Crystal, Symmetry, Case, Method, Seebeck coefficient at 600 K and a carrier concentration of 1e+18 cm⁻³ [μV K⁻¹], Seebeck coefficient at 600 K and a carrier concentration of 1e+19 cm⁻³ [μV K⁻¹], Seebeck coefficient at 600 K and a carrier concentration of 1e+20 cm⁻³ [μV K⁻¹], Seebeck coefficient at 600 K and a carrier concentration of 1e+21 cm⁻³ [μV K⁻¹]
Be2GeSiN4, "I-4, tetragonal", p-type transport, r²SCAN with spin–orbit coupling, 744, 546, 351, 173
barium lanthanum silver selenide (Ba2LaAg5Se6), "C2/m, monoclinic", p-type transport, r²SCAN with spin–orbit coupling, 585, 388, 204, 84